formula & symmetry & functional & atomic volume [A^3/atom] \\
\hline
Hg3Mg3ZnSe7 & R3 & PBEsol & 27 \\